{"formula": "TaNbVN3", "sg": "P3m1, No. 156", "xc": "PBEsol+DMFT", "theoretical band gap [eV]": 0.00}
{"formula": "Ca5P8", "sg": "C2/m", "case": "-1% biaxial strain in the (001) plane", "xc": "DSH", "theoretical band gap [eV]": 1.91}
{"formula": "Hf2Mn4Al3", "sg": "P-3m1, No. 164", "xc": "GGA-PBEsol", "theoretical band gap [eV]": 0.00}
{"formula": "Zr3ZnP", "sg": "Cmcm, No. 63", "xc": "HSEsol", "remark": "doubtful: it relaxed to a cell whose proportions differ from the given one's by over 8%", "theoretical band gap [eV]": 0.00}